DFT results

Crystal, System, Functional, Shortest bond from adsorbate Ta to surface Ru [Å], Shortest bond from adsorbate F to surface Ru [Å], Largest change in Ta-F bond length on adsorption [Å]
adsorbed TaF5 on bare Ru(0001), associative (non-dissociative) adsorption at 0.99 nm⁻², r2SCAN+rVV10, 2.69, 2.15, 0.156